Computed values

Task: estimate the the Bethe-Salpeter equation (on r2SCAN's bands) result for trigonal SrI₂·6H₂O [P321, no. 150] (gap: G0W0).
Answer: binding energy of the lowest singlet exciton by the Bethe-Salpeter equation 0.669 eV, height of the first bright exciton above the lowest singlet 0.000 meV, separation of the lowest singlet from the first that isn't dark 0.000 meV, total oscillator strength of the first bright exciton 0.82 per nm³, best-polarised oscillator strength of the first bright exciton 2.5 per nm³ and height of the lowest singlet exciton above the lowest triplet 81.9 meV

Q: What does r2SCAN+rVV10 give for La3MgO [Pm-3m]?
A: The volume is 26.5 Å³/atom.